{"formula": "4H-SiC", "case": "F–vacancy complex (FC–VSi), 4H polytype, charge +1, spin 1, on the hexagonal site of Si and the quasi-cubic site of C, about Cs symmetry, nucleus: C with 3 Si at 1.83 Å, with the most spin, mean of 3 alike", "xc": "r2SCAN on HSE06 geometries", "remark": "in a test radical the isotropic part was over 25% off the all-electron value", "A_iso(¹³C) [MHz]": 84.1, "b(¹³C) (where A∥ = a + 2b) [MHz]": 23.8}